{"compound": "Ga(OH)₂F", "space_group": "P2₁2₁2₁, orthorhombic", "method": "vdW-DF3-opt2", "V/N [Å^3/atom]": 8.2}
{"compound": "CoZr₂PTe₂", "space_group": "R3̄m, rhombohedral", "method": "r2SCAN", "V/N [Å^3/atom]": 20.9}
{"compound": "Mn₂TiO₆", "space_group": "P4₂/mnm, tetragonal", "system": "point defect v_O (q = 0)", "method": "r²SCAN+U", "M_tot(with vacancy) − M_tot(pristine) [μB]": 0.00}
{"compound": "V₅Si₁₂", "space_group": "C2, monoclinic", "method": "r2SCAN", "net magnetic moment μ [μB/atom]": 0.00}
{"compound": "Ti9H2", "space_group": "R3m", "system": "(0001) surface", "method": "r2SCAN", "E_surf [J m-2]": 0.85}
{"compound": "Ni3CoTe8", "space_group": "P-3m1", "method": "r2SCAN", "density [g cm⁻³]": 7.37, "decomposition energy ΔEd (compound minus competing phases) [meV atom⁻¹]": -3, "crystal binding energy relative to isolated atoms [eV per atom]": 3.29, "density of states at the Fermi level [per eV per atom]": 0.44}
{"compound": "HgSe", "space_group": "C2/c, monoclinic", "method": "PBEsol", "net magnetic moment μ [μB/atom]": 0.00}
{"compound": "CoPdPt", "space_group": "P3m1, trigonal", "method": "r2SCAN", "bulk elastic modulus [GPa]": 211}
{"compound": "Pr₂PdSnO₇", "space_group": "Imma, orthorhombic", "method": "r2SCAN", "remark": "4f levels left out", "calculated Eg (direct) [eV]": 1.48}
{"compound": "SnSi₂O₆", "space_group": "C2/c, monoclinic", "method": "HSE06", "formation enthalpy [eV per atom]": -2.46}
{"compound": "Lu₁₂Zr₁₀GeSiO₄₂ (310) surface", "space_group": "Cm, monoclinic", "method": "r2SCAN", "E_surf [J m-2]": 1.29}
{"compound": "Sc₅Pt₂In₄ (110) surface", "space_group": "Pbam, orthorhombic", "method": "r2SCAN", "E_surf [J m-2]": 1.41}
{"compound": "Ti₅Os₈Sn₃", "space_group": "Pm3̄m, cubic", "method": "r²SCAN+rVV10", "net magnetic moment μ [μB/atom]": 0.00}
{"compound": "MgBeHfS₄", "space_group": "Pnma, orthorhombic", "method": "r2SCAN", "formation enthalpy [eV per atom]": -1.53}
{"compound": "ZnUO4", "space_group": "Imma", "method": "r2SCAN", "V/N [Å^3/atom]": 12.4}
{"compound": "K₂Mo₂O₇", "space_group": "C2/m, monoclinic", "method": "r2SCAN", "shear modulus [GPa]": 8, "Young's modulus of elasticity [GPa]": 22}
{"compound": "Ba₂₄AuIn₁₆P₃₁", "space_group": "P1, triclinic", "method": "HSEsol", "formation enthalpy [eV per atom]": -0.91}
{"compound": "K₂Sr₈Te₉", "space_group": "R3̄m, rhombohedral", "method": "vdW-DF-cx", "density [g cm⁻³]": 4.60, "decomposition energy ΔEd (compound minus competing phases) [meV atom⁻¹]": 46}
{"compound": "Ti₃B₂₇O₉N₂₅", "space_group": "P1, triclinic", "method": "r2SCAN", "V/N [Å^3/atom]": 9.8}
{"compound": "Nb₅As₆", "space_group": "P6₃/mmc, hexagonal", "method": "r2SCAN", "V/N [Å^3/atom]": 18.2}
{"compound": "RbTlTi2O5", "space_group": "Cm", "method": "HSE06", "calculated Eg (direct) [eV]": 4.08, "calculated energy gap including spin-orbit interaction [eV]": 3.83, "density [g cm⁻³]": 5.15, "decomposition energy ΔEd (compound minus competing phases) [meV atom⁻¹]": 30}
{"compound": "NbS", "space_group": "I4₁md, tetragonal", "method": "r²SCAN+rVV10", "bulk elastic modulus [GPa]": 194}
{"compound": "ThAs₂", "space_group": "Pnma, orthorhombic", "method": "r2SCAN", "bulk elastic modulus [GPa]": 95}
{"compound": "Zr₂Cu₂GeSi", "space_group": "I4mm, tetragonal", "method": "r2SCAN", "shear modulus [GPa]": 92, "Young's modulus of elasticity [GPa]": 228}